Calculated properties

LDA predicts that Hf2NbCN2 [I4mm] has a density of states within about 0.2 eV of the Fermi energy of 0.292 states/eV per atom. r²SCAN gives Mo2TaWN2 [P4mm] a density of states within about 0.2 eV of the Fermi energy of 0.350 states/eV per atom. PBEsol gives RuTaAl2 [I4/mmm] a density of states within about 0.2 eV of the Fermi energy of 0.899 states/eV per atom, a mean Fermi velocity ⟨vF⟩ of 4.377 10⁵ m/s, a Voigt–Reuss–Hill shear modulus of 53.08 GPa, a Hill Young's modulus EH of 145.2 GPa, an elastic tensor component C11 of 231.7 GPa and an elastic tensor component C12 of 179.7 GPa. r²SCAN predicts that WMoC [I-4m2] has a density of states within about 0.2 eV of the Fermi energy of 0.369 states/eV per atom, a Voigt–Reuss–Hill shear modulus of 187.4 GPa, a Hill Young's modulus EH of 469.1 GPa, an elastic tensor component C11 of 678.3 GPa, an elastic tensor component C12 of 119.5 GPa and an elastic tensor component C13 of 179.7 GPa. PBE+D3(BJ) gives Ag [Fm-3m] (-3% biaxial strain in the (001) plane, other dimensions held) a density of states within about 0.2 eV of the Fermi energy of 0.252 states/eV per atom, a mean Fermi velocity ⟨vF⟩ of 14.48 10⁵ m/s, a Drude ħω_p (rms average over x, y and z) of 9.432 eV, an intraband plasma energy for polarisation parallel to the basal plane of 9.428 eV, an unscreened plasma frequency along c of 9.441 eV and a direction-averaged resistivity scaling figure of merit (ρ0λ) of 8.137 10⁻¹⁶ Ω m². As measured, unstrained Ag (Fm-3m) has a plasma energy of 9.1 eV (Drude model parameter), a plasma energy of 8.81 eV and a plasma energy of 9 eV. PBE predicts that L10 NiZn has a density of states within about 0.2 eV of the Fermi energy of 0.313 states/eV per atom, a mean Fermi velocity ⟨vF⟩ of 7.000 10⁵ m/s, a Voigt–Reuss–Hill shear modulus of 62.97 GPa, a Hill Young's modulus EH of 165.7 GPa, an elastic tensor component C11 of 229.6 GPa and an elastic tensor component C12 of 86.26 GPa. BLYP predicts that TaRu2Al [P4/mmm] has a density of states within about 0.2 eV of the Fermi energy of 0.136 states/eV per atom. PW91 gives D022 TaAl3 a density of states within about 0.2 eV of the Fermi energy of 0.152 states/eV per atom and a mean Fermi velocity ⟨vF⟩ of 3.461 10⁵ m/s. r²SCAN predicts that α-Pt2Si (+1.5% biaxial strain in the (001) plane) has a density of states within about 0.2 eV of the Fermi energy of 0.316 states/eV per atom, a mean Fermi velocity ⟨vF⟩ of 8.541 10⁵ m/s, a Drude ħω_p (rms average over x, y and z) of 7.034 eV, an intraband plasma energy for polarisation parallel to the basal plane of 6.090 eV, an unscreened plasma frequency along c of 8.616 eV and a direction-averaged resistivity scaling figure of merit (ρ0λ) of 10.99 10⁻¹⁶ Ω m². WC predicts that cubic Laves phase SrRh2 has a density of states within about 0.2 eV of the Fermi energy of 1.129 states/eV per atom. optB88-vdW gives IrAl3 [P63/mmc] (-4.5% biaxial strain in the (0001) plane) a density of states within about 0.2 eV of the Fermi energy of 0.226 states/eV per atom. rev-vdW-DF2 gives TiAg2In [Fm-3m] a density of states within about 0.2 eV of the Fermi energy of 0.585 states/eV per atom and a mean Fermi velocity ⟨vF⟩ of 3.788 10⁵ m/s.